Simulation summary

wurtzite GaN (P63mc), substitutional silver impurity at the gallium site (Ag_Ga), charge +1, spin 3/2, about C3v symmetry, nucleus: N with 4 Ga at 1.93 to 1.96 Å, 4.93 Å from the atom with the most spin, mean of 6 alike by DD-PBE0 on HSE06 geometries -> isotropic part of the nitrogen-14 hyperfine tensor 0.86 MHz, dipolar hyperfine coupling T of ¹⁴N (A∥ = A_iso + 2T) 0.69 MHz, ¹⁴N nuclear quadrupole coupling constant 0.18 MHz, site spin magnetisation (Voronoi-cell integration) 0.036 electrons
w-AlN, substitutional palladium impurity at the aluminum site (Pd_Al), charge -1, spin 1, about Cs symmetry, nucleus: N with 3 Al at 1.81 to 1.85 Å and 1 Pd at 2.14 Å, 2.14 Å from the atom with the most spin, mean of 2 alike by DD-PBE0 on HSE06 geometries -> isotropic part of the nitrogen-14 hyperfine tensor 3.73 MHz, dipolar hyperfine coupling T of ¹⁴N (A∥ = A_iso + 2T) 2.29 MHz, ¹⁴N nuclear quadrupole coupling constant 1.06 MHz, site spin magnetisation (Voronoi-cell integration) 0.117 electrons
BN (F-43m), antisite boron on the nitrogen sublattice (B_N), charge -1, spin 1/2, about C3v symmetry, nucleus: N with 4 B at 1.54 to 1.59 Å, 2.51 Å from the atom with the most spin, mean of 3 alike by HSE06 -> isotropic part of the nitrogen-14 hyperfine tensor 9.60 MHz, dipolar hyperfine coupling T of ¹⁴N (A∥ = A_iso + 2T) 2.13 MHz, ¹⁴N nuclear quadrupole coupling constant -0.21 MHz, asymmetry parameter of the electric-field-gradient (EFG) tensor 0.56, site spin magnetisation (Voronoi-cell integration) 0.036 electrons, s-orbital spin population in the atom's PAW sphere 0.003 electrons